Within BEEF-vdW, ScPtZn (space group P-62m) is found to have a heat of formation of -0.87 eV/atom.

dysprosium tungsten boride (DyWB₄) (space group Pbam) was studied in MACE-MPA-0 (machine-learned potential), where its heat of formation equals -0.61 eV/atom.